Calculated properties

Calculations on In2Si4O11 in P-1 with SCAN (remark: doubtful: it includes the strain energy of another functional's geometry) yield an enthalpy of formation of -2.5 eV/atom. With optB86b-vdW, we obtain for A15 PdV3 (remark: doubtful: it includes the strain energy of another functional's geometry) an enthalpy of formation of -0.1 eV/atom. Calculations on MoHf4N3 in P6_3/mmc with PBEsol yield an enthalpy of formation of -1.4 eV/atom. With r2SCAN, we obtain for Ta3W3Mo2 in Immm an enthalpy of formation of -0.1 eV/atom. Calculations on IrMg2Ca in Cmcm with SCAN (remark: doubtful: it includes the strain energy of another functional's geometry) yield an enthalpy of formation of -0.4 eV/atom. Calculations on Ni3Au2AgBi2 in Amm2 with r2SCAN yield an enthalpy of formation of 0.3 eV/atom. Calculations on Ga4AlN2As3 in R3m with AM05 (remark: doubtful: it includes the strain energy of another functional's geometry) yield an enthalpy of formation of -0.2 eV/atom. With PBEsol, we obtain for Tl2SbBi in F-43m an enthalpy of formation of 0.2 eV/atom.